Computed values

Crystal	Space group	Theory	Remark	Energy of formation [eV per atom]
As2La4O4P2PdPt3	Fmm2, #42	MS-B86bl	doubtful: it includes the strain energy of another functional's geometry	-1.91
HfSSe3Zr	Cm, #8	r2SCAN+rVV10	doubtful: it includes the strain energy of another functional's geometry	-1.64
AgPbAsS3	P21/c	PET-MAD-S 1.6 (machine-learned potential)	-	-0.37
Ca5Pd4Ag	P4/mmm	PET-OMAD-S (machine-learned potential)	-	-0.56